Q: What does r2SCAN give for Au-197 Mossbauer data on monoclinic Ba8NiPdAu2 (P2/m, no. 10)?
A: The nuclear quadrupole splitting of Au is 0.90 mm/s, the electric field gradient (EFG) Vzz at gold nuclei is 8.15 ×10²¹ V/m² and the (Vxx − Vyy)/Vzz at the Au site is 0.53.

Q: What does r2SCAN give for the 193Ir Mössbauer spectrum of RuIrO4 (I41md)?
A: The nuclear quadrupole splitting of Ir is -3.20 mm/s, the electric field gradient (EFG) Vzz at iridium nuclei is -19.3 ×10²¹ V/m² and the (Vxx − Vyy)/Vzz at the Ir site is 0.67.

Q: What does r2SCAN+rVV10 give for Au-197 Mossbauer data on monoclinic SrLaAuS3 (P2_1/m, no. 11)?
A: The nuclear quadrupole splitting of Au is 2.97 mm/s, the electric field gradient (EFG) Vzz at gold nuclei is 27.9 ×10²¹ V/m² and the (Vxx − Vyy)/Vzz at the Au site is 0.17.

Task: estimate the r2SCAN result for Ir-193 Mossbauer data on hexagonal TaIrGa (P-6m2, no. 187).
Answer: nuclear quadrupole splitting of Ir 1.77 mm/s, electric field gradient (EFG) Vzz at iridium nuclei 11.5 ×10²¹ V/m² and (Vxx − Vyy)/Vzz at the Ir site 0.00

Task: estimate the r2SCAN result for Au-197 Mossbauer data on monoclinic Ag3AuZn (C2/m, no. 12).
Answer: nuclear quadrupole splitting of Au -0.70 mm/s, electric field gradient (EFG) Vzz at gold nuclei -5.92 ×10²¹ V/m² and (Vxx − Vyy)/Vzz at the Au site 0.87

Task: estimate the r2SCAN result for the 193Ir Mössbauer spectrum of Fe2IrPt (I4/mmm).
Answer: nuclear quadrupole splitting of Ir 0.86 mm/s, electric field gradient (EFG) Vzz at iridium nuclei 5.58 ×10²¹ V/m² and (Vxx − Vyy)/Vzz at the Ir site 0.00

Q: What does r2SCAN+rVV10 give for Au-197 Mossbauer data on tetragonal Y2Au2Bi (P4/mbm, no. 127)?
A: The nuclear quadrupole splitting of Au is 1.30 mm/s, the electric field gradient (EFG) Vzz at gold nuclei is 11.3 ×10²¹ V/m² and the (Vxx − Vyy)/Vzz at the Au site is 0.70.

Task: estimate the r2SCAN result for Au-197 Mossbauer data on orthorhombic LiAuS (Fddd, no. 70).
Answer: nuclear quadrupole splitting of Au -5.20 mm/s, electric field gradient (EFG) Vzz at gold nuclei -48.5 ×10²¹ V/m² and (Vxx − Vyy)/Vzz at the Au site 0.26

Q: What does r2SCAN give for Ir-193 Mossbauer data on tetragonal Ir4Zn2GaGe (P4/mmm, no. 123)?
A: The nuclear quadrupole splitting of Ir is -0.45 mm/s, the electric field gradient (EFG) Vzz at iridium nuclei is -2.63 ×10²¹ V/m² and the (Vxx − Vyy)/Vzz at the Ir site is 0.79.

Q: What does r2SCAN give for Ir-193 Mossbauer data on trigonal Cs2IrF6 (P-3m1, no. 164)?
A: The nuclear quadrupole splitting of Ir is 6.81 mm/s, the electric field gradient (EFG) Vzz at iridium nuclei is 44.2 ×10²¹ V/m² and the (Vxx − Vyy)/Vzz at the Ir site is 0.00.

Q: What does r2SCAN give for the 193Ir Mössbauer spectrum of YIr2Al3 (P6/mmm)?
A: The nuclear quadrupole splitting of Ir is 1.85 mm/s, the electric field gradient (EFG) Vzz at iridium nuclei is 12.0 ×10²¹ V/m² and the (Vxx − Vyy)/Vzz at the Ir site is 0.00.

Task: estimate the r2SCAN result for Ir-193 Mossbauer data on tetragonal Ir2AlB2 (I4/mmm, no. 139).
Answer: nuclear quadrupole splitting of Ir -2.03 mm/s, electric field gradient (EFG) Vzz at iridium nuclei -13.1 ×10²¹ V/m² and (Vxx − Vyy)/Vzz at the Ir site 0.00

Q: What does r2SCAN give for Au-197 Mossbauer data on hexagonal BaMg3Au2 (P6/mmm, no. 191)?
A: The nuclear quadrupole splitting of Au is 1.92 mm/s, the electric field gradient (EFG) Vzz at gold nuclei is 18.1 ×10²¹ V/m² and the (Vxx − Vyy)/Vzz at the Au site is 0.03.

Task: estimate the r2SCAN result for the 193Ir Mössbauer spectrum of HfNiIrAl (F-43m).
Answer: nuclear quadrupole splitting of Ir 0.18 mm/s, electric field gradient (EFG) Vzz at iridium nuclei 1.14 ×10²¹ V/m² and (Vxx − Vyy)/Vzz at the Ir site 0.00

Task: estimate the r2SCAN result for Au-197 Mossbauer data on orthorhombic La3Au4Si4 (Immm, no. 71).
Answer: nuclear quadrupole splitting of Au -1.44 mm/s, electric field gradient (EFG) Vzz at gold nuclei -12.6 ×10²¹ V/m² and (Vxx − Vyy)/Vzz at the Au site 0.71

Task: estimate the r2SCAN result for Au-197 Mossbauer data on tetragonal HfAuGa2 (P4/mmm, no. 123).
Answer: nuclear quadrupole splitting of Au 1.95 mm/s, electric field gradient (EFG) Vzz at gold nuclei 18.4 ×10²¹ V/m² and (Vxx − Vyy)/Vzz at the Au site 0.00

Q: What does r2SCAN give for Ir-193 Mossbauer data on tetragonal MnRh2Ir (I4/mmm, no. 139)?
A: The nuclear quadrupole splitting of Ir is -0.21 mm/s, the electric field gradient (EFG) Vzz at iridium nuclei is -1.36 ×10²¹ V/m² and the (Vxx − Vyy)/Vzz at the Ir site is 0.00.

Q: What does r2SCAN give for Ir-193 Mossbauer data on tetragonal Sr2ZrIrO6 (I4/m, no. 87)?
A: The nuclear quadrupole splitting of Ir is -0.94 mm/s, the electric field gradient (EFG) Vzz at iridium nuclei is -6.07 ×10²¹ V/m² and the (Vxx − Vyy)/Vzz at the Ir site is 0.00.

Q: What does r2SCAN give for Ir-193 Mossbauer data on orthorhombic NiRhIr (Imm2, no. 44)?
A: The nuclear quadrupole splitting of Ir is -1.05 mm/s, the electric field gradient (EFG) Vzz at iridium nuclei is -6.78 ×10²¹ V/m² and the (Vxx − Vyy)/Vzz at the Ir site is 0.16.

Q: What does r2SCAN give for the 193Ir Mössbauer spectrum of BaCuIrO6 (C2)?
A: The nuclear quadrupole splitting of Ir is 4.46 mm/s, the electric field gradient (EFG) Vzz at iridium nuclei is 28.3 ×10²¹ V/m² and the (Vxx − Vyy)/Vzz at the Ir site is 0.37.

Q: What does r2SCAN give for the 193Ir Mössbauer spectrum of SrIrGa5 (P4/mmm)?
A: The nuclear quadrupole splitting of Ir is 0.36 mm/s, the electric field gradient (EFG) Vzz at iridium nuclei is 2.32 ×10²¹ V/m² and the (Vxx − Vyy)/Vzz at the Ir site is 0.00.

Q: What does r2SCAN give for Au-197 Mossbauer data on triclinic CuAuZn6 (P-1, no. 2)?
A: The nuclear quadrupole splitting of Au is 1.66 mm/s, the electric field gradient (EFG) Vzz at gold nuclei is 15.7 ×10²¹ V/m² and the (Vxx − Vyy)/Vzz at the Au site is 0.01.

Q: What does r2SCAN give for Au-197 Mossbauer data on monoclinic NiPtAu2Sn6 (P2_1/c, no. 14)?
A: The nuclear quadrupole splitting of Au is 1.89 mm/s, the electric field gradient (EFG) Vzz at gold nuclei is 16.4 ×10²¹ V/m² and the (Vxx − Vyy)/Vzz at the Au site is 0.74.

Q: What does r2SCAN give for the 197Au Mössbauer spectrum of Ba2CuAu6Si (R-3m)?
A: The nuclear quadrupole splitting of Au is -2.96 mm/s, the electric field gradient (EFG) Vzz at gold nuclei is -27.8 ×10²¹ V/m² and the (Vxx − Vyy)/Vzz at the Au site is 0.14.

Q: What does r2SCAN give for Ir-193 Mossbauer data on orthorhombic Hf3IrN (Cmcm, no. 63)?
A: The nuclear quadrupole splitting of Ir is 6.56 mm/s, the electric field gradient (EFG) Vzz at iridium nuclei is 40.8 ×10²¹ V/m² and the (Vxx − Vyy)/Vzz at the Ir site is 0.52.

Q: What does r2SCAN give for Au-197 Mossbauer data on tetragonal Hf3Pd12Au (P4/mmm, no. 123)?
A: The nuclear quadrupole splitting of Au is 0.34 mm/s, the electric field gradient (EFG) Vzz at gold nuclei is 3.17 ×10²¹ V/m² and the (Vxx − Vyy)/Vzz at the Au site is 0.00.

Task: estimate the r2SCAN result for Au-197 Mossbauer data on hexagonal Ag2AuV3S6 (P-62m, no. 189).
Answer: nuclear quadrupole splitting of Au -4.32 mm/s, electric field gradient (EFG) Vzz at gold nuclei -40.7 ×10²¹ V/m² and (Vxx − Vyy)/Vzz at the Au site 0.02

Q: What does r2SCAN give for Ir-193 Mossbauer data on monoclinic RhIr2Pt2 (C2/m, no. 12)?
A: The nuclear quadrupole splitting of Ir is -0.21 mm/s, the electric field gradient (EFG) Vzz at iridium nuclei is -1.24 ×10²¹ V/m² and the (Vxx − Vyy)/Vzz at the Ir site is 0.90.

Q: What does r2SCAN give for Ir-193 Mossbauer data on orthorhombic SmIrGe2 (Immm, no. 71)?
A: The nuclear quadrupole splitting of Ir is -2.72 mm/s, the electric field gradient (EFG) Vzz at iridium nuclei is -16.0 ×10²¹ V/m² and the (Vxx − Vyy)/Vzz at the Ir site is 0.80.

Task: estimate the r2SCAN result for Ir-193 Mossbauer data on hexagonal BaIrGa (P6_3/mmc, no. 194).
Answer: nuclear quadrupole splitting of Ir 2.15 mm/s, electric field gradient (EFG) Vzz at iridium nuclei 13.9 ×10²¹ V/m² and (Vxx − Vyy)/Vzz at the Ir site 0.00

Q: What does r2SCAN give for Ir-193 Mossbauer data on cubic Laves phase ZrIr2?
A: The nuclear quadrupole splitting of Ir is -3.30 mm/s, the electric field gradient (EFG) Vzz at iridium nuclei is -21.4 ×10²¹ V/m² and the (Vxx − Vyy)/Vzz at the Ir site is 0.00.

Q: What does r2SCAN give for Au-197 Mossbauer data on rhombohedral Mg4RhPt2Au (R-3m, no. 166)?
A: The nuclear quadrupole splitting of Au is 0.24 mm/s, the electric field gradient (EFG) Vzz at gold nuclei is 2.28 ×10²¹ V/m² and the (Vxx − Vyy)/Vzz at the Au site is 0.00.